DFT results

With PBEsol, we obtain for (Mg, Ti) co-doped layered hexagonal AlN with 16.7% Mg and 16.7% Ti on the cation sites, layers held flat (in-plane cell vectors of the wurtzite phase's (0001) plane scaled by -1% biaxial strain, one special quasi-random Al32Mg8Ti8N48 cell) (remark: not checked against measurements) an energy referenced to the wurtzite film of 292.0 meV per formula unit.

Calculations on (Zn, Ti) co-doped layered hexagonal GaN with 16.7% Zn and 16.7% Ti on the cation sites, layers held flat (in-plane cell vectors of the wurtzite phase's (0001) plane scaled by 0% biaxial strain, one special quasi-random Ga32Zn8Ti8N48 cell) with LDA (remark: not checked against measurements) yield an energy referenced to the wurtzite film of 402.2 meV per formula unit.